Calculated properties

BaGaSn intermetallic in P3m1, no. 156 / the RPA on formation and cohesion (on PBEsol's orbitals) / cohesive energy by the RPA: 3.14 eV per atom
Cu2S4SiZn in Pmn2_1, no. 31 / the RPA on formation and cohesion (on PBEsol's orbitals) / cohesive energy by the RPA: 3.51 eV per atom / formation energy by the RPA: -0.69 eV per atom